{"formula": "Ti on Ga's site with added H near the interface of amorphous Al2O3 on β-Ga2O3(-201)", "case": "interface 1, 2.3 Å deep in β-Ga2O3", "xc": "TASK", "remark": "one site in one model; shallow levels aren't counted; its depth differs with its charge", "lowest-formation-energy charge state, E_F at VBM of β-Ga2O3 [e]": 2, "thermodynamically stable charge state with Fermi level at the conduction band edge of β-Ga2O3 [e]": -1}